Computed values

Calculations on LiIrIn₂ (#225) with PET-MAD-S 1.6 (machine-learned potential) yield a speed of sound (longitudinal, polycrystalline) of 3.961 km/s, a transverse sound velocity vt of the polycrystalline aggregate of 2.013 km/s and an elastic-constant Debye temperature TD of 261.3 K.
With SevenNet-l3i5 (machine-learned potential), we obtain for FeIr3 (Pm-3m) a speed of sound (longitudinal, polycrystalline) of 4.987 km/s, a transverse sound velocity vt of the polycrystalline aggregate of 2.713 km/s and an elastic-constant Debye temperature TD of 375.6 K.
With DFT-PBEsol, we obtain for NbP (P-6m2) a speed of sound (longitudinal, polycrystalline) of 7.382 km/s, a transverse sound velocity vt of the polycrystalline aggregate of 4.265 km/s and an elastic-constant Debye temperature TD of 564.6 K.
With Stillinger-Weber (force field), we obtain for ordered HgSe₀.₂₅S₀.₇₅ (#215) a speed of sound (longitudinal, polycrystalline) of 3.459 km/s, a transverse sound velocity vt of the polycrystalline aggregate of 1.700 km/s and an elastic-constant Debye temperature TD of 192.2 K.
Calculations on spinel copper(II) gallate with MACE-MPA-0 (machine-learned potential) yield a speed of sound (longitudinal, polycrystalline) of 5.984 km/s, a transverse sound velocity vt of the polycrystalline aggregate of 2.906 km/s and an elastic-constant Debye temperature TD of 441.0 K.
Calculations on Ta4C3N (Pm-3m) with DFT-PBE yield a speed of sound (longitudinal, polycrystalline) of 6.458 km/s, a transverse sound velocity vt of the polycrystalline aggregate of 3.776 km/s and an elastic-constant Debye temperature TD of 558.5 K.
With PET-OMAD-S (machine-learned potential), we obtain for zinc-blende beryllium selenide (#216) a speed of sound (longitudinal, polycrystalline) of 5.772 km/s, a transverse sound velocity vt of the polycrystalline aggregate of 3.442 km/s and an elastic-constant Debye temperature TD of 442.1 K.
With MACE-MPA-0+D3(BJ) (machine-learned potential), we obtain for Cd2TiSiO6 (Fm-3m) a speed of sound (longitudinal, polycrystalline) of 7.236 km/s, a transverse sound velocity vt of the polycrystalline aggregate of 3.917 km/s and an elastic-constant Debye temperature TD of 598.7 K.